formula	symmetry	system	theory	remark	result
amorphous Ga-Zn oxide (Ga:Zn = 1:2)	-	O atom (bonded to 1 Ga and 3 Zn at 1.85 to 2.15 Å), defect-free, quenched sample 3	r2SCAN with semicore states	such values missed their lab check; a learned potential made the glass	C_Q(¹⁷O) -2.54 MHz
amorphous gallium zinc oxide with an atomic Ga:Zn ratio of 5:1	-	Ga atom (bonded to 4 O; 3.89 Å from the defect) at interstitial H (charge +1; as a hydroxyl; nearest metals Ga at 2.3 Å, Zn at 2.3 Å, Ga at 2.6 Å, Ga at 2.7 Å and Ga at 2.8 Å)	LAK on r2SCAN geometries	such values missed their lab check; a learned potential made the glass; includes a lasting rearrangement of the glass	NQCC C_Q for Ga-71 15.8 MHz
amorphous indium zinc oxide with an atomic In:Zn ratio of 2:1	-	Zn atom (bonded to 4 O at 1.91 to 2.05 Å), quenched, defect-free, sample ID 7	r2SCAN with semicore states	such values missed their lab check; a learned potential made the glass	⁶⁷Zn NMR quadrupolar coupling parameter C_Q -14.2 MHz
CH3CHOH on iridium(111) with a Me-amd precoverage of 2.5 per nm²	-	1.61 nm² cell, Me-amd: N,N'-dimethylacetamidinate	rev-vdW-DF2	-	shortest interfacial C–Ir bond, adsorbate C to surface Ir 2.14 Å; largest C-H bond length inside the adsorbate 1.11 Å; C-C bond length of the adsorbed species 1.51 Å; r(C–O) within the adsorbate 1.43 Å; r(O–H) within the adsorbate 0.99 Å
TS2 (Si(OH)2F-OSiH3 + H3PO4, Si–O cleavage, SiO2 cluster model, aq.)	-	2 further explicit waters, etchant at 1 mol/L, associative path; at this point: H transfer	B3LYP-D4/C-PCM	-	Si(central)–O(leaving) bond length 1.838 Å; imaginary frequency magnitude 552 cm-1
the reaction Cu(hfac)(cod)* → Cu(CF3C(O)CC(CF3)O)(cod)* + H* on Al-terminated θ-CuAl2(001) precovered with 3.8 CH3 per nm²	-	1.83 nm² cell, cod: 1,5-cyclooctadiene, hfac: hexafluoroacetylacetonate	RPBE//rev-vdW-DF2	the surface itself rearranges; the search may have missed a lower arrangement of the layer; the clean surface was searched harder than the layer; the clean surface's value is doubtful; it binds differently on the clean surface	difference in gas-referenced transition-state energy between the covered and clean surfaces (covered − clean) 0.82 eV
amorphous indium gallium oxide with an atomic In:Ga ratio of 1:2	-	O atom (bonded to 3 In and 1 Ga; 2.70 Å from the defect) at an O vacancy holding one H (charge -1; as H on metal; the missing O was bonded to 3 In and 1 Ga; nearest metals Ga at 1.8 Å, In at 2.2 Å, In at 2.4 Å, In at 2.7 Å and Ga at 2.8 Å)	r²SCAN	not checked against measurements; a learned potential made the glass; metals trap two of the electrons, and in HSE06 such forms are almost never as stable as charge +1; includes a lasting rearrangement of the glass; without the cell's charged background, about 0.2 eV higher per unit of positive charge; with the core hole its sign may differ	initial-state O 1s binding energy relative to the average for oxygen in the defect-free film -0.03 eV; O 1s binding energy shift in the initial-state approximation, relative to the same atom without the defect 0.25 eV
2H-MoS2	P63/mmc	F on S's site next to N on S's site, 2H polytype, at the measured lattice, charge -1, Cs symmetry, local vibrational mode: the 5th highest of 5, in a phonon gap	r²SCAN	-	fraction of the mode's kinetic energy localized on the defect's F atom 0.66; kinetic energy distribution (KED) fraction for one molybdenum atom 1.99 Å from the defect's nitrogen 0.07; kinetic energy distribution (KED) fraction for one molybdenum atom 1.98 Å from the defect's nitrogen 0.06; vibration angle of the defect's F atom with respect to the c-axis 90 deg
θ-Al2O3	C2/m	N on O's site next to Si on Al's site, charge +1, spin 1/2, on the Al site with 4 O at a mean 1.77 Å and the O site with 3 Al at a mean 1.79 Å, about C1 symmetry, nucleus: Al with 5 O at 1.87 to 2.00 Å and 1 N at 1.97 Å, 1.97 Å from the atom with the most spin	DD-PBE0 on HSE06 geometries	-	²⁷Al C_Q 3.84 MHz; Voronoi atomic spin population ρ -0.004 electrons
o-hafnium(IV) oxide	Pca21	Sc(Hf)-N(O) pair, charge +3, spin 1/2, on the O site with 3 Hf at a mean 2.10 Å, about C1 symmetry, nucleus: Hf with 6 O at 2.04 to 2.23 Å and 1 N at 2.30 Å, 2.3 Å from the atom with the most spin	DD-PBE0 on HSE06 geometries	the electron may be partly the host's own; the isotropic part lacks core polarization	¹⁷⁷Hf Fermi contact hyperfine interaction -7.98 MHz; axial part (A∥ − A_iso)/2 of the ¹⁷⁷Hf hyperfine tensor 0.87 MHz
gaseous Ti(OH)2F2	-	-	ωB97X-D3(BJ)	-	dipole moment 3.31 D
a free-standing (001) film of 6 cation layers cut from monoclinic (P21/c) ZrO2	-	2×1 cell, bare, doped with 1 Al for Zr and 1 F for O per 54 Å² cell, dopants in the second cation layer	r2SCAN on r2SCAN+rVV10 geometries	not checked against measurements	Al solution energy with corundum Al2O3 and HF as sources and monoclinic ZrO2 and H2O as sinks -0.424 eV per Al; doping-induced shift of the dopant-side vacuum level relative to the far-side vacuum level -0.04 eV
W_i in amorphous TiO2	-	E_F = (E_VBM + E_CBM)/2	HSE06 on r2SCAN geometries	not checked against measurements; a learned potential made the glass	preferred charge state 6 e
a-In–Ga–Zn–O with cation ratio In:Ga:Zn = 2:3:1	-	O atom (bonded to 1 In and 2 Ga; 2.69 Å from the defect) at interstitial H (charge -1; as H on metal; nearest metals In at 1.9 Å, In at 1.9 Å, In at 2.8 Å, Ga at 3.0 Å and Ga at 3.1 Å)	LAK on r2SCAN geometries	such values missed their lab check; a learned potential made the glass; usually not the lowest form at this charge; includes a lasting rearrangement of the glass; the sign means little, as η is near 1	C_Q(¹⁷O) -4.33 MHz
anatase (titanium(IV) oxide)	-	Bi(Ti), M_tot = 0 μ_B at q = +1, M_tot = 1 μ_B at q = 0	HSE	one charge is never the lowest (negative U); the host also self-traps holes; such energies were too low in their lab check	vertical emission energy for radiative capture of a hole by the defect in charge state 0 1.89 eV
gallium mononitride	-	V(N)-Sc(Ga) pair, charge +2, spin 1/2, about Cs symmetry, nucleus: Ga with 3 N at 1.88 to 1.89 Å, 3.35 Å from the atom with the most spin	HSE	the isotropic part lacks core polarization	gallium-69 hyperfine parameter along the principal axis of weakest coupling -2.89 MHz; intermediate-magnitude principal value of the ⁶⁹Ga hyperfine tensor -58.9 MHz; ⁶⁹Ga A-tensor eigenvalue of largest magnitude -59.1 MHz